Crystal	Symmetry	System	Functional	Remark	Substitutional energy [eV]
La<sub>2</sub>Cr<sub>2</sub>C<sub>3</sub>	C2/m	substitutional molybdenum on the chromium site, 1-in-8 replacement	DFT (PBEsol)	-	0.23
ordered CuIn<sub>0.75</sub>Al<sub>0.25</sub>Se<sub>2</sub>	P1	substitutional mercury on the indium site (site 1 of 3), 1-in-6 replacement	DFT (LDA)	doubtful: it includes the strain energy of another functional's geometry	0.97
Ba4Ir2O9	P-3m1	Cl substituting for O (5-fold site), 1 in 18	DFT (r2SCAN)	-	0.47
KO<sub>2</sub>Cl	Cmcm	substitutional bromine on the chlorine site, 1-in-8 replacement	DFT (r2SCAN)	-	0.18
stannite-type Cu<sub>2</sub>CdSnS<sub>4</sub>	-	substitutional germanium on the cadmium site, 1-in-4 replacement	PET-OMat-S (machine-learned potential)	-	1.44
CuF<sub>3</sub>	-	substitutional bromine on the fluorine site in a sheet, 1-in-24 replacement	DFT (r2SCAN)	doubtful: two programs disagree under PBEsol	1.65
Ti2NiB2	P4/mbm	Al substituting for Ni, 1 in 8	BEEF-vdW	doubtful: it includes the strain energy of another functional's geometry	0.01
Cs<sub>4</sub>HCl<sub>2</sub>Br	P2/m	substitutional rubidium on the cesium site (next to 2 Br, 3 Cl and 1 H), 1-in-16 replacement	hybrid DFT (HSE06)	doubtful: it includes the strain energy of another functional's geometry	0.06